When interstitial Zn in 3C-SiC (space group F-43m) (charge +2, no free-carrier scattering, 1e20 defects/cm³) is calculated with HSE06 (partly with r2SCAN force constants) + T-matrix and Boltzmann transport (remark: the same calculation in r2SCAN missed its lab check on dopants that give free carriers; the defect's scattering is probably a little low), the mean defect-induced phonon scattering rate at 2 THz is 0.57 ns⁻¹, the mean defect-induced phonon scattering rate at 3 THz is 4.5 ns⁻¹, the mean defect-induced phonon scattering rate at 4 THz is 31 ns⁻¹, the mean defect-induced phonon scattering rate at 6 THz is 290 ns⁻¹, the mean defect-induced phonon scattering rate at 8 THz is 100 ns⁻¹ and the mean defect-induced phonon scattering rate at 12 THz is 140 ns⁻¹.

When substitutional F (F_C) in cubic diamond (carbon) (charge-neutral paramagnetic centers with 1 unpaired electron, N_def = 1×10^20 cm^-3) is calculated with PBEsol (partly with r2SCAN force constants) + T-matrix and Boltzmann transport (remark: the same calculation in r2SCAN missed its lab check; leaves out scattering by the defect's spin or reorientation; from a small supercell, whose images affect the defect strongly), the mean defect-induced phonon scattering rate at 4 THz is 0.72 ns⁻¹, the mean defect-induced phonon scattering rate at 6 THz is 5.9 ns⁻¹, the mean defect-induced phonon scattering rate at 8 THz is 170 ns⁻¹, the mean defect-induced phonon scattering rate at 12 THz is 160 ns⁻¹, the mean defect-induced phonon scattering rate at 16 THz is 130 ns⁻¹ and the mean defect-induced phonon scattering rate at 24 THz is 110 ns⁻¹.